First-principles data

Tb2O2Te(103)/CaCd2P2(10-11) interface
functional: r2SCAN+rVV10 with HSE06 band edges
remark: 4f levels left out
valence offset (film less substrate): -0.18 eV
conduction offset (film less substrate): -0.04 eV

CuAlTe2(001)/InP(100) interface, coincidence cell 2
functional: r2SCAN+rVV10 with dielectric-dependent hybrid r2SCAN band edges
remark: not checked against measurements
valence offset (film less substrate): 0.79 eV
conduction offset (film less substrate): 1.49 eV

GaSb(110)/AlSb(110) interface
functional: HSE06 hybrid DFT
valence offset (film less substrate): 0.43 eV
lab value: the interface of GaSb with AlSb: valence band offset = 0.4 eV (in size, superlattice, photoemission)

Fm-3m MgO(100) on I41/amd HfSiO4(110)
functional: r2SCAN+rVV10 with HSE06 band edges
valence offset (film less substrate): 1.79 eV
conduction offset (film less substrate): 1.19 eV

InGaAs2(100) [zincblende (110)]/CuAlTe2(110) interface
functional: r2SCAN+rVV10
remark: not checked against measurements
valence offset (film less substrate): -0.21 eV
conduction offset (film less substrate): -1.53 eV

P63/mmc MoTe2(0001) on P-4m2 CdZnTe2(112) [zincblende (110)]
functional: r2SCAN+rVV10 with HSE06 band edges
valence offset (film less substrate): 0.17 eV
conduction offset (film less substrate): -0.16 eV

I-42d CuInSe2(101) on I-42d CuInS2(101), fit 2
functional: r2SCAN+rVV10 with dielectric-dependent hybrid r2SCAN band edges
remark: not checked against measurements
valence offset (film less substrate): 0.15 eV
conduction offset (film less substrate): -0.23 eV
lab value: the interface of CuInS2 with CuInSe2 (chalcopyrite): valence band offset = 0.87 eV (in size, XPS)

BiCuS2(001)/hexagonal ZnS(10-10) [4H polytype] interface
functional: r2SCAN+rVV10 with HSE06 band edges
valence offset (film less substrate): 0.56 eV
conduction offset (film less substrate): -1.68 eV